* FrKBrCl [No. 10]: r²SCAN average nearest-neighbor distance around Cl (CN = 6) 3.450 Å, average nearest-neighbor distance around Br (CN = 6) 3.452 Å